H-terminated Si0.5Ge0.5(100)-(2×1), one H per dimer atom, with Cl replacing H at 4.9 nm⁻², recoil ejection of GeCl from the surface, kick along the outward normal to the group GeCl as a whole, which has 2 Ge-Si and 1 Ge-Ge bonds to the surface and whose Ge lies 2.10 Å below the highest atom, 1.22 nm² cell at 0 K, one trajectory after a recoil of 7.221 eV | r2SCAN molecular dynamics | GeCl restoring force (t = 185.59 fs): 0.59 eV/Å